DFT results

r2SCAN meta-GGA run on GaPt₈ (#139), point defect Ir_Pt (next to 2 Ga and 10 Pt), site fraction 1/24 finished: unit cell dimension a = 8.302 Å, lattice parameter c = 3.940 Å, average bond length at the dopant site (12 nearest neighbors) = 2.753 Å, relative change in volume per atom = -0.245 %
SCAN+rVV10 run on AsH₂MnO₅ (#15), neutral point defect V_O (next to 1 As and 1 Mn), pure-element reservoirs, 36-atom supercell (remark: not the ground state; doubtful: it includes the strain energy of another functional's geometry) finished: E_f = 2.72 eV
r2SCAN meta-GGA run on Ba₈CuGa₂ (#12) finished: volume = 42.8 Å^3/atom
PET-MAD-S 1.6 (machine-learned potential) run on Ru₆V₅Zn (#65) finished: lowest Γ-point phonon frequency excluding acoustic modes (imaginary reported as negative) = 100.4 cm⁻¹